First-principles data

When the (11-20) facet of Mg3STe2 [P-3m1, no. 164] (8.0 Å film) is calculated with HSE06, the valence band maximum below the vacuum level is 5.37 eV.